{"formula": "ScZr6N8", "sg": "Fm-3m", "xc": "r2SCAN", "averaged Sc self-IFC [N/m]": 298, "averaged Zr self-IFC [N/m]": 240, "averaged N self-IFC [N/m]": 193}
{"formula": "TiS", "sg": "P-6m2", "xc": "r2SCAN", "averaged Ti self-IFC [N/m]": 209, "averaged S self-IFC [N/m]": 194}
{"formula": "Cu2CdSiSe3S", "sg": "Cm", "xc": "r2SCAN", "averaged Cu self-IFC [N/m]": 60, "averaged Cd self-IFC [N/m]": 84, "averaged Si self-IFC [N/m]": 233, "averaged Se self-IFC [N/m]": 145, "averaged S self-IFC [N/m]": 159}
{"formula": "CH3KN2O", "sg": "Pbca", "xc": "r2SCAN+rVV10", "averaged K self-IFC [N/m]": 41, "averaged C self-IFC [N/m]": 871, "averaged O self-IFC [N/m]": 373, "averaged N self-IFC [N/m]": 691, "averaged H self-IFC [N/m]": 262}
{"formula": "Fe3GaGe2", "sg": "P6/mmm", "xc": "r2SCAN", "averaged Fe self-IFC [N/m]": 197, "averaged Ga self-IFC [N/m]": 129, "averaged Ge self-IFC [N/m]": 135}
{"formula": "CaLa2HfO6", "sg": "P2_1/c", "xc": "r2SCAN", "averaged Ca self-IFC [N/m]": 172, "averaged La self-IFC [N/m]": 182, "averaged Hf self-IFC [N/m]": 368, "averaged O self-IFC [N/m]": 153}
{"formula": "Co(C2H8N2)(C2O4)", "sg": "P-1", "xc": "r2SCAN+rVV10", "averaged N self-IFC [N/m]": 757, "averaged H self-IFC [N/m]": 252, "averaged Co self-IFC [N/m]": 191, "averaged C self-IFC [N/m]": 847, "averaged O self-IFC [N/m]": 418}
{"formula": "Cd5Se4S", "sg": "P3m1", "xc": "r2SCAN+rVV10", "averaged Cd self-IFC [N/m]": 91, "averaged Se self-IFC [N/m]": 119, "averaged S self-IFC [N/m]": 112}
{"formula": "scandium zirconate", "sg": "P-1", "xc": "r2SCAN", "averaged Sc self-IFC [N/m]": 234, "averaged Zr self-IFC [N/m]": 352, "averaged O self-IFC [N/m]": 202}
{"formula": "Sc3Ti5N8", "sg": "R-3m", "xc": "r2SCAN", "averaged Sc self-IFC [N/m]": 264, "averaged Ti self-IFC [N/m]": 198, "averaged N self-IFC [N/m]": 226}
{"formula": "K2SiO2(NH2)2", "sg": "P21/c", "xc": "r2SCAN", "averaged K self-IFC [N/m]": 44, "averaged Si self-IFC [N/m]": 703, "averaged O self-IFC [N/m]": 248, "averaged N self-IFC [N/m]": 640, "averaged H self-IFC [N/m]": 258}
{"formula": "Cs3GdSb2O6", "sg": "P-3m1", "xc": "r2SCAN", "averaged Cs self-IFC [N/m]": 47, "averaged Gd self-IFC [N/m]": 178, "averaged Sb self-IFC [N/m]": 397, "averaged O self-IFC [N/m]": 157}